Formula	Space group	measured	Functional	net spin moment [μ_B/atom]
Ba3Ag4As4	Immm	-	r²SCAN	0.0
chromium(III) fluoride	R-3c	-	r2SCAN+rVV10	0.0
Ag2InGaTe4	I-4	-	r²SCAN	0.0
AlSI	Pca21	-	r²SCAN	0.0
C15 YFe2	Fd-3m	saturation moment per atom = 0.97 μB	r²SCAN	1.2
spinel CdGa2O4	Fd-3m	-	r²SCAN	0.0
NbAu	Cmme	-	r²SCAN	0.0
Pb4TiO6	Cc	-	r2SCAN+rVV10	0.0
ZrFe4As2	P42/mnm	-	r²SCAN	1.4
lithium cyanamide	I4/mmm	-	r2SCAN+rVV10	0.0
sodium orthoplumbate	P-1	-	r²SCAN	0.0
Cs2Ba2O3	P21/c	-	r2SCAN+rVV10	0.0
Cu3SiO4	I-42m	-	r2SCAN+U+rVV10	0.0
LuSnSbO6	P312	-	r²SCAN	0.0
ZrNb7	R-3m	-	r²SCAN	0.0
CuMnP2Se6	P1	-	r2SCAN+rVV10	0.4